First-principles data

compound; space group; case; functional; remark; ⁹¹Zr anisotropic hyperfine coupling constant b (A∥ = a + 2b) [MHz]
baddeleyite (O₂Zr); -; point defect Tc(Zr), charge 0, spin 3/2, about C1 symmetry, nucleus: Zr with 7 O at 2.06 to 2.29 Å, 3.36 Å from the atom with the most spin; r2SCAN on HSE06 geometries; "hardly checked against measurements for such a metal; the isotropic part lacks core polarization; in a test radical the isotropic part was over 25% off the all-electron value"; -0.47
ordered Hf₀.₅Zr₀.₅O₂; Pc, #7; point defect Pt(Hf), polar orthorhombic phase, Hf and Zr in alternate (001) planes, charge -1, spin 1/2, about C1 symmetry, nucleus: Zr with 7 O at 2.03 to 2.28 Å, 3.22 Å from the atom with the most spin; DD-PBE0 on HSE06 geometries; "hardly checked against measurements for such a metal; the isotropic part lacks core polarization"; 0.19